First-principles data

crystal; space group; case; functional; density of states within about 0.2 eV of the Fermi level [states/eV per atom]
Al6CoCu3; P3m1; -; TPSS; 0.192
ordered Mo1.5W1.5Si; R32; (0001) in-plane biaxial strain of +2%, no out-of-plane cell relaxation; vdW-DF3-opt2; 0.488
Pt3V2Zn; P4/mmm; (110) biaxial strain, ε = +1.6%; hybrid DFT (HSE06); 0.334
BiCu3Se4; P-43m; -; PBEsol+D3(BJ); 0.663